InGaZnO4 in the R3m structure with 25% Sr occupancy of the Zn positions (dopant density 3.1×10²¹ cm⁻³), crystal with Ga and Zn in separate layers, periodic array of neutral dopants, at the undoped r2SCAN lattice, site symmetry 3m; DFT (r2SCAN) (remark: not checked against measurements); mean nearest-neighbor distance of Sr 2.263 Å; shortest nearest-neighbor distance of Sr 2.237 Å; longest nearest-neighbor distance of Sr 2.272 Å; displacement of Sr from the lattice site 0.09 Å; mean nearest-neighbor distance of the replaced atom in the undoped host 1.987 Å
Sr-doped ZnO (P63mc, 2.78% of Zn sites substituted, 1.2×10²¹ cm⁻³), periodic impurity array (q = 0), undoped r2SCAN latt. params., site sym. 3m; DFT (r2SCAN) (remark: not checked against measurements); mean nearest-neighbor distance of Sr 2.308 Å; shortest nearest-neighbor distance of Sr 2.297 Å; longest nearest-neighbor distance of Sr 2.342 Å; displacement of Sr from the lattice site 0.01 Å; mean nearest-neighbor distance of the replaced atom in the undoped host 1.973 Å